DFT results

gaseous WF2Cl⁻, triplet, anion of: chlorodifluorotungsten; ωB97X-D3(BJ); W–F interatomic distance (central atom to ligand): 1.900 Å; W–Cl distance: 2.308 Å; bond angle ∠(Cl–W–F): 124 deg; F–W–F angle: 112 deg
abstraction WOF4(g) + CH3(g) → WOF3(g) + CH3F(g); ωB97X-D3(BJ); length of the first reactant's tungsten–fluorine bond undergoing reaction: 1.85 Å; Mayer bond order of the reacting W-F bond in the first reactant: 1.02; q(W) (Hirshfeld, reactant 1): 1.01 e